DFT results

| formula | space group | system | functional | remark | result |
|---|---|---|---|---|---|
| gas-phase reaction CF3CHCHC(CF3)O → CF2CCHC(CF3)O + HF | - | - | PBE0-D3(BJ) | the same calculation in ωB97M-V missed its lab check on main-group barriers | activation enthalpy at 298 K (one step) 308.2 kJ/mol; activation entropy at 298 K and 1 bar (one step) 2 J/(mol K) |
| a-InGaZnO4 (cooling rate 3 K/ps) | - | Zn atom (neighbours O at 2.01, 2.02, 2.36 and 2.50 Å; H at 1.53 Å; nearest metal Ga at 2.80 Å; 1.53 Å from the defect) at an O vacancy holding two H (charge 0; as two H on metals; the missing O was bonded to 2 In and 1 Ga; nearest metals Ga at 1.9 Å, In at 2.0 Å, In at 2.5 Å, Zn at 3.1 Å and Ga at 3.4 Å) | LAK ΔSCF on r2SCAN geometries | not checked against measurements; a learned potential made the glass | core-level Zn 2p binding-energy shift (relative to its element's mean in the defect-free film) -0.07 eV |
| step in which adsorbed CH3C(O)2CHC(CH3)O and adsorbed O react to give adsorbed CH3C(O)2CHC(CH2)O and adsorbed OH on Rh(211) | - | - | rev-vdW-DF2 | this method missed its lab check | activation barrier from the separately adsorbed reactants 0.98 eV |
| bare NiAl(110) | - | surface Al atom (bonded to 6 Ni and 4 Al, and to C of the adsorbate; level with the adsorbate-free surface's top heavy atom) beside reacted InMe3 (split into C2H6In (on Al and Ni) and CH3 (on Al and Ni)), coverage 1.08 per nm² | r2SCAN on r2SCAN+rVV10 geometries | other products may be lower | Bader charge of Al (ground state) 1.79 e; Bader charge of Al (with the core hole, counting its charge) 0.30 e |
| reaction of TiI4 with N2H4 to form Ti(NH2NH)I3 and HI in the gas phase | - | - | PBE0-D3(BJ)//ωB97X-D3(BJ) | the same calculation in ωB97M-V missed its lab check on transition metals' reaction enthalpies | reaction enthalpy at 298 K -7.9 kJ/mol |
| H2SO4-mediated Ga–As bond scission in the GaAs model cluster Ga(OH)2(H2O)-AsH2 in water | - | 3 extra explicit H2O, [preassociated etchant] = 1 M, via initial coordination of the entering group to the metal | PBE0-D3(BJ)/SMD//B3LYP-D4 | this method missed its lab check; the change with temperature is unreliable; the metal has fewer neighbors than in many solids, so may react far more easily than its film; the metal may hold too few waters; ωB97M-V's barriers on metals are below measured ones | log10 of the Eyring rate per bond in s⁻¹ (80 °C, 1 mol/L of preassociated etchant) 3.1; log10 of the Eyring rate per bond in s⁻¹ (160 °C, 1 mol/L of preassociated etchant) 4.8 |
| W in place of one Sc atom 4.9 Å below the Al/Sc-terminated Al3Sc(111) surface | - | - | RPBE on rescaled rev-vdW-DF2 geometries | the same calculation in rev-vdW-DF2 missed its lab check on pure metals | substitution energy (W taken from solid W, Sc returned to solid Sc) 1.92 eV |
| pristine InP(110) | - | Hf atom (in C6H18HfN3; bonded to 3 N, and to P of the surface) of the adsorbed product of the step Hf(NMe2)4 → Hf(NMe2)3* + NMe2*, adsorbed at an areal density of 0.68/nm² | PBEsol ΔSCF on r2SCAN+rVV10 geometries | not checked against measurements; the product may have lower forms; less sure for a transition metal in a compound | core-level Hf 4f7/2 binding-energy shift (relative to Hf bonded to 4 N in gaseous Hf(NMe2)4) 0.65 eV |
| SiCl3OCH(CH2N(CH3)2)(CH3)* → dmap* + SiCl3* on Si-terminated NiSi2(111) | - | dmap: 1-dimethylamino-2-propoxide | harmonic transition-state theory on RPBE//rev-vdW-DF2 | a lower path, on which other bonds change too, may exist; only an estimate, as no saddle converged | log10 of the backward rate constant in s⁻¹ (300 °C, per site at unit coverages) -10.2; log10 of the reaction probability per collision from the gas (300 °C) -27.5 |
| In-Ga-Zn oxide (amorphous, 4:2:3 metal atomic ratio) | - | In atom (bonded to 5 O; 3.97 Å from the defect) at interstitial H (charge -1; as a hydroxyl; nearest metals Zn at 2.6 Å, In at 2.6 Å, In at 2.7 Å, Ga at 2.8 Å and Ga at 3.1 Å) | HSE06 on r2SCAN geometries | such values missed their lab check, which had only other elements; a learned potential made the glass; it may ionize in a larger cell; metals trap two of the electrons, and in HSE06 such forms are almost never as stable as charge +1 | quadrupole coupling C_Q of ¹¹⁵In 327 MHz |
| 4H-CSi | P63mc, #186 | B interstitial defect, total spin moment of 1 μB in the +2 charge state and 0 μB in the +1 charge state | HISS | such values missed their lab check | relaxation energy (charge +2, from the geometry of charge +1) 0.67 eV; Huang Rhys factor (charge +2, from the geometry of charge +1) 9.9; effective phonon energy (charge +2, along the +2/+1 configuration coordinate) 64 meV; relaxation energy (charge +1, from the geometry of charge +2) 0.53 eV; Huang Rhys factor (charge +1, from the geometry of charge +2) 7.2; effective phonon energy (charge +1, along the +2/+1 configuration coordinate) 69 meV |
| an isolated pair of neutral Na and Ru atoms | - | lowest electronic state found, positive if the Ru end is positive | scalar-relativistic r2SCAN | - | dipole moment (0.2 Å apart) 0.70 D; dipole moment (0.25 Å apart) -1.56 D; dipole moment (0.3 Å apart) -1.24 D; dipole moment (0.35 Å apart) -0.55 D; dipole moment (0.4 Å apart) 0.02 D; dipole moment (0.45 Å apart) 1.30 D |
| cyclo[CCCH2CH2CCCH2CH](ads) → CCH2CH2CCCH2CHC(ads) on Ir(111) | - | - | rev-vdW-DF2 | not checked against measurements | reaction energy (each species adsorbed separately) -0.80 eV |
| In-Ga-Zn oxide (amorphous, 5:1:6 metal atomic ratio) | - | O atom (bonded to 4 Zn; 3.38 Å from the defect) at an O vacancy holding one H (charge +1; as H on metal; the missing O was bonded to 2 In and 2 Zn; nearest metals Zn at 2.0 Å, In at 2.3 Å, Zn at 2.4 Å, In at 2.5 Å and Zn at 2.9 Å) | HSE06 on r2SCAN geometries | such values missed their lab check; a learned potential made the glass | quadrupole coupling C_Q of ¹⁷O -3.55 MHz |
| reaction PH2Br(g) + e⁻ → PH2⁻(g) + Br(g) | - | - | PBE0-D3(BJ)//ωB97X-D3(BJ) | not checked against measurements | thermochemical threshold energy at 0 K 1.60 eV |
| anatase O2Ti | - | Na on the Ti site | HSE06 | this charge state isn't settled | distance from the Na atom to its nearest neighbour, O (charge -3) 2.11 Å; displacement of the Na atom from the lattice site (charge -3) 0.00 Å |